Calculated properties

We ran HSE06 on r2SCAN geometries on an O atom (bonded to 1 In, 2 Ga and 1 Zn; 3.89 Å from the defect) at interstitial H (charge +1; as a hydroxyl; nearest metals Ga at 2.4 Å, Zn at 2.5 Å, In at 2.9 Å, Zn at 2.9 Å and Zn at 3.0 Å) in amorphous InGaZnO$_{4}$ with a low mass density of 5.24 g cm⁻³ (remark: such values missed their lab check; a learned potential made the glass; includes a lasting rearrangement of the glass; the sign means little, as η is near 1) and found that its ¹⁷O C_Q is -2.74 MHz.